First-principles data

- 4H-SiC (P63mc) with Ti on 1.56% of the Si sites (7.6×10²⁰ cm⁻³), periodic array of neutral dopants, site beside 4 C (quasi-cubic), at the undoped r2SCAN lattice, site symmetry 3m, no spin-orbit coupling: HSE06 on r2SCAN geometries (remark: not checked against measurements; another form is close in energy, and other methods may prefer it) average energy of the next-to-lowest Ti d-derived level within the conduction band, referenced to the valence-band maximum 4.32 eV, bottom of the second-lowest Ti d level in the conduction band above the valence band edge 4.31 eV, top of the next-to-lowest Ti d band inside the conduction band, referenced to the VBM 4.33 eV, occupation of the second Ti d level from the bottom within the conduction band 0.0 %, share on Ti of the second-lowest Ti d level in the conduction band 44 %